Computed values

| compound | space group | system | method | remark | result | experimental value |
|---|---|---|---|---|---|---|
| HfPtAg2 | I4/mmm | on the lattice of HfPtPd2 | HISS | - | D(E) averaged from about 0.2 eV below to about 0.2 eV above EF 0.279 states/eV per atom; mean Fermi speed 7.282 10⁵ m/s | - |
| InGa3AlN5 | R3m | - | r²SCAN | - | atomic volume 12.0 Å³/atom | - |
| NbTa2VC2 | Pm | - | PET-OMAD-S (machine-learned potential) | - | atomic volume 12.9 Å³/atom | - |
| Fe7Al2 | P-3m1 | +1.2% biaxial strain in the (0001) plane | HSE12s | - | atomic volume 13.6 Å³/atom | - |
| NaLiCdO2 | C2/m | +0.75% biaxial strain in the (001) plane | HSE06 | - | atomic volume 13.1 Å³/atom | - |
| TiCuAl3 | P3m1 | - | PBEsol | - | bulk modulus B0 102 GPa | - |
| Mg2HgZnTe2S2 | Fmm2 | - | PBEsol+U | - | hole effective mass (harmonic mean over directions) 0.283 m0; mixing energy relative to Mg2HgZnS4 and Mg2HgZnTe4 in the I-42m structure 37.65 meV per atom | - |
| YbNi2Si2 | I4/mmm | - | r2SCAN+SOC | - | D(E) averaged from about 0.2 eV below to about 0.2 eV above EF 2.337 states/eV per atom | - |
| Mg6RhAg | I4/mmm | - | HSE06 | without LO-TO splitting | highest optical phonon frequency at Γ 262 cm^-1 | - |
| CdZn4Te4S | I-4 | - | HSE06 | - | atomic volume 28.0 Å³/atom | - |
| In3BN4 | P-43m | - | HSE06 | - | theoretical smallest direct gap 1.398 eV; Hill shear modulus 88.79 GPa; E_Hill 229.2 GPa; elastic stiffness c11 264.4 GPa; elastic stiffness c12 141.9 GPa; elastic stiffness c44 113.9 GPa | - |
| LiTaN2 | I-42d | - | LDA | - | electron effective mass m* 0.49 m0 | - |
| AsAt3 | R-3 | - | PET-MAD-S 1.6+D3(BJ) (machine-learned potential) | - | E_f -0.31 eV atom⁻¹ | - |
| Ca2Pb3O8 | C2/m | at 15 GPa | HSE06 | - | theoretical smallest direct gap 3.091 eV | - |
| NbRhPb | F-43m | - | SevenNet-l3i5+D3(BJ) (machine-learned potential) | - | atomic volume 20.2 Å³/atom | - |
| Ag2Sn | P-1 | - | HSEsol | - | theoretical VBM–CBM gap 0.00 eV | - |
| YNbGa | P4/nmm | on the lattice of YNbSi | r²SCAN | - | D(E) averaged from about 0.2 eV below to about 0.2 eV above EF 0.577 states/eV per atom; free-carrier plasma energy averaged over all directions 3.827 eV; free-carrier plasma energy in the ab plane 4.431 eV; orientation-averaged ρλ product 17.38 10⁻¹⁶ Ω m²; ρ0λ within the basal plane 13.43 10⁻¹⁶ Ω m² | - |
| Ca2YAgSe4 | P2/m | - | MS0 | - | hole effective mass (harmonic mean over directions) 0.588 m0 | - |
| NaCaScF6 | P3 | - | r²SCAN | - | D_calc 3.670 g/cm³; mean NN distance 2.211 Å; a-axis lattice constant 5.856 Å; cell parameter along the c axis 3.383 Å; average Sc-site bond length (9 nearest neighbors) 2.202 Å | - |
| Mg2CdZnO4 | P-4m2 | - | PBEsol | doubtful | hole effective mass (harmonic mean over directions) 0.705 m0 | - |
| millerite (NiS) | R3m | - | PBEsol | - | a-axis lattice constant 9.414 Å; cell parameter along the c axis 3.093 Å; D_calc 5.713 g/cm³; mean NN distance 2.212 Å; smallest separation between any nickel atom and another atom 2.212 Å | a = 9.616, c = 3.152 Å (millerite), density = 5.5 g/cm³ (millerite, given as specific gravity) |
| Ga2NAs | P-4m2 | +1.5% shear strain between [110] and [001] | PBEsol | - | frequency of the lowest Γ-point optical mode (negative values denote imaginary frequencies) 59.25 cm^-1 | - |
| Al2AsSb | P-4m2 | -2.4% biaxial strain in the (001) plane | SCAN+rVV10 | - | E_strain 9.979 meV per atom; mean in-plane normal stress in the tension-positive convention -2.636 GPa | - |
| Hf2TiS2Se4 | P3m1 | -4.5% biaxial strain in the (0001) plane | PBEsol+DMFT | - | theoretical VBM–CBM gap 0.00 eV | - |
| GaB4As3PSb | P1 | - | B1WC | - | theoretical smallest direct gap 2.493 eV | - |
| Cu4Si | I4/m | +2.25% uniaxial strain along [001] | HISS | - | atomic volume 12.0 Å³/atom | - |
| NbNi3Al4 | Pm | - | r2SCAN+rVV10 | - | atomic volume 13.2 Å³/atom | - |
| Mg2AsP3 | C2 | - | rVV10 | - | hole effective mass (harmonic mean over directions) 0.310 m0 | - |
| TiMoTe4 | P-6m2 | - | PET-MAD-S 1.6 (machine-learned potential) | doubtful: it includes the strain energy of another functional's geometry | E_f -0.52 eV atom⁻¹ | - |
| Mg5S3Se2 | I-4m2 | - | HSE06 | - | theoretical smallest direct gap 3.904 eV | - |
| Li8PoTe3 | Pm-3m | - | r²SCAN | - | atomic volume 23.5 Å³/atom | - |
| SnSiO4 | Pnc2 | - | HSE06 | - | frequency of the lowest Γ-point optical mode (negative values denote imaginary frequencies) 151.2 cm^-1 | - |